Calculated properties

compound	space group	method	remark	resistivity at 300 K [μΩ cm]	expt.
Pt2Rh	I4/mmm	r2SCAN	-	11	-
TaVN	P-3m1	r2SCAN	-	34	-
Au	R-3m	PBEsol	-	3	Au (fcc, Fm-3m): resistivity 2.22 μΩ cm
CNVW	Amm2	PBEsol	-	17	-
Ti4AuAsC2	P-6m2	r2SCAN	-	63	-
PtPdAgSi (platinum palladium silver silicide)	P4mm	PBEsol	-	9	-
GaAl5 intermetallic	P-3m1	PBEsol	-	4	-
La2Ni2Sn intermetallic	Immm	PBEsol	-	53	-
BaPdAs (barium palladium arsenide)	P-6m2	PBEsol	doubtful: two programs disagree under PBEsol	36	-
LaAl3 intermetallic	R-3m	PBEsol	-	59	-
TiRh2Cu intermetallic	P4/mmm	r2SCAN	-	33	-
Al4Ba2Si3Sn	P-4m2	r2SCAN	-	24	-